Computed values

1. D019 SnNi3: DFT-r2SCAN optical reflectivity R at 450 nm 46 %, optical reflectivity R at 550 nm 59 %, optical reflectivity R at 633 nm 60 %, optical reflectivity R at 650 nm 60 %
2. Ba2B12H12 (space group Fm-3): DFT-r2SCAN optical reflectivity R at 450 nm 5 %, optical reflectivity R at 550 nm 8 %, optical reflectivity R at 633 nm 5 %, optical reflectivity R at 650 nm 4 %
3. Pt3Cr5 (space group Cmmm): DFT-r2SCAN optical reflectivity R at 450 nm 59 %, optical reflectivity R at 550 nm 54 %, optical reflectivity R at 633 nm 52 %, optical reflectivity R at 650 nm 53 %
4. YAg2Si2 (space group I4/mmm): DFT-r2SCAN optical reflectivity R at 450 nm 45 %, optical reflectivity R at 550 nm 46 %, optical reflectivity R at 633 nm 49 %, optical reflectivity R at 650 nm 50 %
5. In2Mg3Ca2 (space group C2/m): DFT-r2SCAN optical reflectivity R at 450 nm 63 %, optical reflectivity R at 550 nm 66 %, optical reflectivity R at 633 nm 68 %, optical reflectivity R at 650 nm 68 %
6. SnZn2Mg6 (space group Immm): DFT-r2SCAN optical reflectivity R at 450 nm 80 %, optical reflectivity R at 550 nm 79 %, optical reflectivity R at 633 nm 78 %, optical reflectivity R at 650 nm 78 %
7. MgLaGeSi (space group I4_1/amd): DFT-r2SCAN optical reflectivity R at 450 nm 50 %, optical reflectivity R at 550 nm 50 %, optical reflectivity R at 633 nm 50 %, optical reflectivity R at 650 nm 50 %
8. Pb2Cs3Cl9 (space group P-3m1): r2SCAN+rVV10 optical reflectivity R at 450 nm 8 %, optical reflectivity R at 550 nm 9 %, optical reflectivity R at 633 nm 12 %, optical reflectivity R at 650 nm 10 %
9. TlSrC2O6 (space group C2/c): DFT-r2SCAN optical reflectivity R at 450 nm 11 %, optical reflectivity R at 550 nm 5 %, optical reflectivity R at 633 nm 11 %, optical reflectivity R at 650 nm 11 %
10. ZrHfY2As4 (space group P2/m): DFT-r2SCAN optical reflectivity R at 450 nm 38 %, optical reflectivity R at 550 nm 34 %, optical reflectivity R at 633 nm 32 %, optical reflectivity R at 650 nm 32 %
11. ZnCoAs (space group P4/nmm): DFT-r2SCAN optical reflectivity R at 450 nm 36 %, optical reflectivity R at 550 nm 41 %, optical reflectivity R at 633 nm 40 %, optical reflectivity R at 650 nm 39 %
12. Sn2AlBa3O9 (space group P-3m1): DFT-r2SCAN optical reflectivity R at 450 nm 10 %, optical reflectivity R at 550 nm 8 %, optical reflectivity R at 633 nm 6 %, optical reflectivity R at 650 nm 5 %
13. Ti8CaS16 (space group P-3m1): r2SCAN+rVV10 optical reflectivity R at 450 nm 25 %, optical reflectivity R at 550 nm 40 %, optical reflectivity R at 633 nm 37 %, optical reflectivity R at 650 nm 38 %
14. SnIn3Ir (space group C2/m): DFT-r2SCAN optical reflectivity R at 450 nm 55 %, optical reflectivity R at 550 nm 57 %, optical reflectivity R at 633 nm 59 %, optical reflectivity R at 650 nm 60 %
15. CuSn4 (space group I4/mmm): DFT-r2SCAN optical reflectivity R at 450 nm 85 %, optical reflectivity R at 550 nm 87 %, optical reflectivity R at 633 nm 87 %, optical reflectivity R at 650 nm 87 %
16. Hf3N (space group P6_322): DFT-r2SCAN optical reflectivity R at 450 nm 46 %, optical reflectivity R at 550 nm 44 %, optical reflectivity R at 633 nm 49 %, optical reflectivity R at 650 nm 50 %